Simulation summary

Formula, Symmetry, System, Theory, VBM depth below vacuum (semi-local functional) [eV], E_vac − E_CBM (semilocal DFT) [eV], measured
Sn2O3, "P2_1/c, #14", (010) surface plane, r²SCAN+rVV10, 6.56, 4.58, -
rock-salt ZnO, Fm-3m, (100) surface, r²SCAN+rVV10, 5.32, 3.74, "ZnO (P63mc): ionisation energy 8 eV (approximate), electron affinity 4.3 eV (quoted as conduction band energy)"
chalcopyrite CuAlTe2, -, "(110) surface plane, atoms: as cut, against: CdTe", r²SCAN+rVV10, 4.85, 3.16, -
K3Au3Sb2, "R-3m, #166", (0001) surface plane, r²SCAN+rVV10, 3.13, 2.01, -